Ti₅Fe₄In [No. 123]
functional: r2SCAN
R(450 nm): 48 %
R(550 nm): 50 %
R(633 nm): 51 %
R(650 nm): 51 %